Q: What does PBE give for ScInAlN3 in Cm?
A: The mean distance from Al to its 4 nearest neighbours is 1.911 Å.